First-principles data

α-quartz SiO2 in P3221, Mg on Si's site next to P on Si's site; r2SCAN (remark: the host may rearrange around Mg_Si–P_Si(+1)); transition level ε(+1/0) measured from the VBM 0.36 eV
Sr2InNbO6 in P21/c, Ti on Nb's site; r²SCAN with HSE06 band edges (remark: further charges may be stable); transition level ε(0/-1) measured from the VBM 1.17 eV; transition level ε(0/-1) measured down from the CBM 4.11 eV
chalcopyrite silver indium telluride, F_Te defect; r²SCAN+rVV10 with HSE06 band edges; transition level ε(+1/-1) measured from the VBM 0.68 eV; transition level ε(+1/-1) measured down from the CBM 0.31 eV
21R-silicon carbide in R3m, B_C defect, position 3a, x/a = 0, y/b = 0, z/c = 0.04; r²SCAN with HSE06 band edges; transition level ε(+1/0) measured from the VBM 0.40 eV; transition level ε(+1/0) measured down from the CBM 2.33 eV; transition level ε(0/-1) measured from the VBM 1.08 eV; transition level ε(0/-1) measured down from the CBM 1.66 eV [observed: SiC (6H, P63mc): defect level above the valence band 0.73 eV (for B, deep boron acceptor, optical ionisation energy), defect level above the valence band 723 meV, or 0.723 eV (for B, acceptor, cubic site, photoluminescence)]
zincblende zinc selenide, nearest-neighbor V_Zn–V_Se pair; HSE06 (remark: the host may rearrange around v_Se–v_Zn(+2)); transition level ε(+2/+1) measured from the VBM 0.07 eV; transition level ε(+2/+1) measured down from the CBM 2.35 eV
Ca3WO6 in P21/c, interstitial Ca; r²SCAN with HSE06 band edges (remark: further charges may be stable); transition level ε(+2/+1) measured from the VBM 3.70 eV; transition level ε(+2/+1) measured down from the CBM 0.98 eV
C (carbon) in Fd-3m, O_C defect; HSE06; transition level ε(-1/-2) measured from the VBM 5.18 eV; transition level ε(-1/-2) measured down from the CBM 0.12 eV
pseudowollastonite-type barium germanate, Cl_O defect, 8f (0.22, 0.41, 0.39); DD-RSH-CAM; transition level ε(+1/-1) measured from the VBM 5.24 eV; transition level ε(+1/-1) measured down from the CBM 2.51 eV
KBiS₂ (potassium bismuth sulfide) in R-3m, N_S defect; r²SCAN+rVV10 with HSE06 band edges (remark: further charges may be stable); transition level ε(+3/-1) measured from the VBM 0.74 eV; transition level ε(+3/-1) measured down from the CBM 1.40 eV
Sb₂S₃ (antimony trisulfide) in C2/m, S_Sb defect, on the 4i (0.01, 0, 0.29) site; DD-RSH-CAM; transition level ε(+1/-1) measured from the VBM 0.68 eV; transition level ε(+1/-1) measured down from the CBM 1.15 eV
Na14Cd2O9 in P-3, N on O's site, site 6g at 0.04 0.69 0.66; r²SCAN with HSE06 band edges; transition level ε(+1/0) measured from the VBM 0.83 eV; transition level ε(+1/0) measured down from the CBM 2.05 eV; transition level ε(0/-1) measured from the VBM 2.56 eV; transition level ε(0/-1) measured down from the CBM 0.33 eV
diamond-cubic germanium in Fd-3m, V_Ge defect; HSE06 (remark: at or just beyond a band edge in HSE06); transition level ε(+1/0) measured from the VBM -0.02 eV; transition level ε(+1/0) measured down from the CBM 0.77 eV